Simulation summary

At the r2SCAN level, PbLaOF₃ (R3m, no. 160) shows a net magnetization of 0.00 Bohr magnetons per atom.